Simulation summary

We ran RPBE on silver carbonate (Ag2CO3) [C2/m] and found that its electron band mass is 0.51 m_e.